With rev-vdW-DF2, we obtain for the transition state for diffusion of H into the Ru/Si-terminated CsCl-type RuSi(110) surface (9.6 H/nm² (7/cell), weakest-bound adatom, surface ↔ subsurface (≤ 2.15 Å deep), most stable site of each, rest on the surface) a lower of the two H vibrational frequencies perpendicular to the path (host atoms fixed) of 951 cm^-1 and a higher of the two H vibrational frequencies perpendicular to the path (host atoms fixed) of 1095 cm^-1.
With HISS, we obtain for a regular Si-Si bond near the interface of nitrided SiO2 on Si(001) (1.1 Å into the Si from interface 2, at a site bonded to 1 O + 3 Si, Fermi level at the VBM of Si) (remark: one site in one model; not checked against measurements) a formation energy relative to the as-built neutral site at charge 0 of 0.00 eV.
With DD-RSH-CAM, we obtain for Mn on Si's site in 4H-SiC (P63mc) (on the 2a site with 4 C neighbours at a mean 1.88 Å) (remark: less sure for a partly filled d or f shell; this method missed its lab check) a (1+/0) level relative to the valence band maximum of 0.91 eV, a donor ionization energy (1+/0) of 2.43 eV, an acceptor ionization energy (0/1−) of 1.41 eV, a (0/1−) level's depth below the conduction band minimum of 1.93 eV, a (1−/2−) level relative to the valence band maximum of 1.98 eV and a (1−/2−) level's depth below the conduction band minimum of 1.36 eV.
Calculations on an O-O dimer formed by self-trapped holes (peroxide, defect charge +2) in an amorphous oxide with cation ratio In:Ga:Zn = 1:4:1 (in a few-Å radius around an O site at the VB edge (original nearest neighbors Ga 1.83 Å, Ga 1.84 Å, Zn 1.96 Å), EF at the CB edge, perfect film as reference) with DD-PBE0 (remark: a learned potential made the glass; not checked against measurements, and a related check on crystals missed; one site in one model) yield an E_f (q = +2) of 4.75 eV.
With r2SCAN+rVV10, we obtain for bis(ethylcyclopentadienyl)ruthenium adsorbed on a full inhibitor layer of (dimethylamino)trimethylsilane (bound by SiMe3(NMe2) + H* → SiC3H9* + C2H7N; 3.9 per nm²) on a-Ta2O5 slab with 4.7 surface OH per nm² (1.27 nm² supercell) (remark: not checked against measurements; crowded by its periodic images; one patch of a glass that a learned potential made; the slab has a lower form) a molecular adsorption energy (negative if bound) of -0.78 eV.
Calculations on tetraisopropoxohafnium adsorbed on β-Si3N4(0001) surface with OH and NH densities of 6.0 and 6.0 nm⁻², respectively (cell footprint 1.50 nm², gas pressure set to 10 Pa) with transition-state theory on optB88-vdW//r2SCAN+rVV10 (remark: not checked against measurements; the slab has a lower form) yield a log10(equilibrium coverage) of the molecularly adsorbed species at 250 °C, as a fraction of sites and with reactions neglected of -0.6.
With HSE06 (partly with r2SCAN force constants) + T-matrix and Boltzmann transport, we obtain for S(N) in wurtzite GaN (P6_3mc, No. 186) (defect charge +1, conc. 1E20 cm-3, w/o free-carrier scattering, directional avg.) (remark: the same calculation in r2SCAN missed its lab check on dopants that give free carriers; the defect's scattering is probably a little low) a phonon thermal conductivity at 300 K with defect-induced force-constant changes but no mass difference of 168 W/m-K.
Calculations on a regular In–O bond near the a-Al2O3/bixbyite In2O3(001) interface (0.6 Å into the bixbyite In2O3 from interface 2, total charge 0, reaction: In-O + H2O → In-OH + H-O) with r2SCAN + harmonic transition-state theory (remark: one path at one site in one model; only H's modes are counted, with one too many at the saddle; no tunnelling; not checked against measurements) yield a kinetic isotope effect on the reverse rate constant, kH/kD, at 125 °C of 2.7 and a kinetic isotope effect on the reverse rate constant, kH/kD, at 400 °C of 1.7.